Crystal  Space group  Case  Method  Magnetization M [μB/atom]
MgNiO2  R-3m  (11-20) surface, 9.0 Å film  DFT (LDA)  0.44